trigonal Ni<sub>2</sub>CaF<sub>6</sub> [P-31m] | hybrid DFT (HSE06) | calculated energy gap: 6.4 eV
YBiTe3 [R3m] | hybrid DFT (HSE06) (remark: without spin-orbit coupling) | calculated energy gap: 1.3 eV
Tl2ZnSiTe4 [I-42m] | hybrid DFT (HSE06) | calculated energy gap: 0.9 eV
cubic BaPo (barium polonide) [Fm-3m] | hybrid DFT (HSE06) | calculated energy gap: 2.1 eV
trigonal Ti<sub>5</sub>PtBa<sub>6</sub>O<sub>18</sub> [P3m1] | hybrid DFT (HSE06) | calculated energy gap: 3.5 eV
trigonal Mg<sub>4</sub>Bi<sub>2</sub>O<sub>9</sub> [P-3c1] | an optimally tuned hybrid with spin-orbit coupling | calculated energy gap: 3.5 eV
orthorhombic LaSr<sub>2</sub>O<sub>3</sub> [Immm] | DFT (r2SCAN) | calculated energy gap: 0.0 eV
orthorhombic Au<sub>2</sub>O<sub>3</sub> (gold(III) oxide) [Fdd2] | hybrid DFT (HSE06) | calculated energy gap: 2.5 eV